Computed values

With RPBE at r²SCAN's lattice, we obtain for Cl_O-N_O in alpha-Al2O3 (R-3c, rhombohedral) (C1 geometry, q = 0) a mean separation of the defect's nitrogen atom from 3 neighbouring aluminum atoms of 1.849 Å.